MgZrMo3O12 (space group Pna21)
functional: DFT (r2SCAN)
main component V_zz of the EFG tensor at Mg: 0.147 ×10²¹ V/m²
asymmetry parameter of the electric field gradient at Mg: 0.79
Mg quadrupolar coupling constant C_Q (absolute value): 0.708 MHz
highest nuclear quadrupole resonance frequency of magnesium: 0.194 MHz
main component V_zz of the EFG tensor at Zr: 1.48 ×10²¹ V/m²
asymmetry parameter of the electric field gradient at Zr: 0.43